Simulation summary

r²SCAN predicts that an H atom (neighbours In at 1.81 Å (which has 3 O), In at 2.21 Å (5 O); nearest O at 2.70 and 2.77 Å) at an O vacancy holding one H (charge +1; as H on metal; the missing O was bonded to 3 In and 1 Zn; nearest metals In at 2.1 Å, In at 2.3 Å, In at 2.4 Å, Zn at 2.4 Å and Zn at 3.0 Å) in amorphous InGaZnO4 (remark: such values missed their lab check, which had only other elements; a learned potential made the glass) has a ²H QCC (C_Q) of 0.049 MHz and an electric-field-gradient (EFG) asymmetry η of 0.14.